Calculated properties

[r²SCAN+rVV10] initially bare Al(111), after adsorbing 4.8 F per nm², 0.83 nm² cell (remark: a rebuilt layer, which a real surface needn't reach; from a provisional projection): ⟨ICOHP⟩ of F–Al bonds for an added F atom bound to 2 Al with at least one of them over 0.6 Å higher than itself = -4.50 eV, mean ICOBI per F–Al bond for added F coordinated to 2 Al and lying more than 0.6 Å below at least one of them = 0.35